First-principles data

* CsKNaH2F in I4mm, no. 107: r²SCAN+D3(BJ) maximum phonon frequency at Γ (simulation cell) 968.4 cm⁻¹
* FrRbKNaOBr2 in Imm2, no. 44: r2SCAN meta-GGA maximum phonon frequency at Γ (simulation cell) 317.2 cm⁻¹, energy relative to the composition-weighted average of FrRbK2OBr2 and FrRbNa2OBr2 in their I4mm forms -3.955 meV atom⁻¹
* AlRh2Ni in P4/mmm, no. 123: r2SCAN meta-GGA maximum phonon frequency at Γ (simulation cell) 359.6 cm⁻¹
* theta-MnN in I4/mmm, +2.4% biaxial strain in the (001) plane, other dimensions held: MACE-MPA-0 (machine-learned potential) maximum phonon frequency at Γ (simulation cell) 356.8 cm⁻¹, strain-induced change in total energy 8.239 meV atom⁻¹, ⟨σ∥⟩ (tension positive) 6.200 GPa
* CrPt4Pd in Pmmm, no. 47: MACE-MPA-0 (machine-learned potential) maximum phonon frequency at Γ (simulation cell) 215.9 cm⁻¹
* NaLi3Be2Te2S2 in Cm, no. 8: PET-MAD-S 1.6 (machine-learned potential) maximum phonon frequency at Γ (simulation cell) 601.5 cm⁻¹
* TaTi3Si8 in C222, no. 21: MACE-MPA-0 (machine-learned potential) maximum phonon frequency at Γ (simulation cell) 373.8 cm⁻¹, energy relative to the composition-weighted average of TiSi2 and TaSi2 in their Fddd forms 4.929 meV atom⁻¹
* MgYScPt2 in F222, no. 22: PET-MAD-S 1.6 (machine-learned potential) maximum phonon frequency at Γ (simulation cell) 355.9 cm⁻¹
* Sn2Ge3Se2Te2S in Cm, no. 8: r2SCAN meta-GGA maximum phonon frequency at Γ (simulation cell) 242.9 cm⁻¹
* Rb2AgCl7 in I4/mmm, no. 139: PET-MAD-S 1.6+D3(BJ) (machine-learned potential) maximum phonon frequency at Γ (simulation cell) 382.1 cm⁻¹
* Te4AsP3Cl4 in P3m1: HSE06+D3 maximum phonon frequency at Γ (simulation cell) 350.3 cm⁻¹
* CuAlS2 in R-3m: HSE06 hybrid DFT maximum phonon frequency at Γ (simulation cell) 479.9 cm⁻¹
* NiCd3O4 in Pmmm, no. 47: r2SCAN meta-GGA maximum phonon frequency at Γ (simulation cell) 529.6 cm⁻¹, max. atomic spin moment ms 1.658 μB
* nickelous oxide in R-3m, no. 166, [1-100] axis strained by -3%, remaining dimensions unchanged: rigid-ion Morse (force field) maximum phonon frequency at Γ (simulation cell) 752.3 cm⁻¹, strain-induced change in total energy 9.597 meV atom⁻¹, uniaxial stress (+ tensile, − compressive) -11.52 GPa
* Ti2AlAg in P4/mmm, no. 123: PET-OMAD-S (machine-learned potential) maximum phonon frequency at Γ (simulation cell) 313.9 cm⁻¹, energy relative to the composition-weighted average of TiAl and TiAg in their P4/mmm forms -6.138 meV atom⁻¹
* CdGaSbS in R3m, no. 160: DFT (PBEsol) (remark: doubtful: it relaxed to a cell whose proportions differ from the given one's by over 8%) maximum phonon frequency at Γ (simulation cell) 303.3 cm⁻¹
* Bi2Se2IBr in Pm, no. 6: PET-OMat-S+D3(BJ) (machine-learned potential) maximum phonon frequency at Γ (simulation cell) 178.2 cm⁻¹, energy relative to the composition-weighted average of BiSeI and BiSeBr in their P21/m forms 0.675 meV atom⁻¹
* RbAlSbH in P3m1, no. 156: DFT (PBEsol) maximum phonon frequency at Γ (simulation cell) 1579 cm⁻¹
* Ag3In2GaO6 in C2/m: r2SCAN meta-GGA maximum phonon frequency at Γ (simulation cell) 631.7 cm⁻¹, energy relative to the composition-weighted average of AgInO2 and AgGaO2 in their R-3m forms 13.44 meV atom⁻¹
* AlCu3 in R-3m, no. 166: EAM (force field) maximum phonon frequency at Γ (simulation cell) 286.6 cm⁻¹
* Ca4ClF7 in Pm, no. 6: r2SCAN meta-GGA maximum phonon frequency at Γ (simulation cell) 422.9 cm⁻¹
* CdHg3S4 in P-43m, no. 215: DFT (PBEsol) maximum phonon frequency at Γ (simulation cell) 278.1 cm⁻¹, energy relative to the composition-weighted average of CdS and HgS in their F-43m forms 3.011 meV atom⁻¹
* Cs2KRbCa4Sb4 in I4mm, no. 107: r2SCAN meta-GGA maximum phonon frequency at Γ (simulation cell) 224.8 cm⁻¹, energy relative to the composition-weighted average of CsRbCa2Sb2 and CsKCa2Sb2 in their P4mm forms 0.109 meV atom⁻¹
* In4NAs3 in Cm, no. 8: r2SCAN meta-GGA maximum phonon frequency at Γ (simulation cell) 489.1 cm⁻¹